compound & symmetry & system & theory & remark & result \\
\hline
Fe3Co & - & (010) film, about 8 Å thick ({110} on the underlying cubic axes), with Mn for the outermost Co & GGA-PBE & - & work function Φ 4.70 eV \\
ordered Sc$_{0.5}$In$_{0.25}$Al$_{0.25}$N & C2/m & (010) facet, 4.8 Å slab & DFT-LDA & - & electron affinity χ 3.66 eV \\
SnSiC2 & P-4m2 & - & PBE+rVV10L & doubtful: it includes the strain energy of another functional's geometry & E$_{mix}$ (ref. SiC and SnC, both F$\bar{4}$3m) 105.3 meV atom⁻¹ \\
Sc3InGa2N6 & Cm & Pb substituting for In, 1 in 4 & DFT-LDA & doubtful: it includes the strain energy of another functional's geometry & substitution energy E$_{sub}$ 2.58 eV \\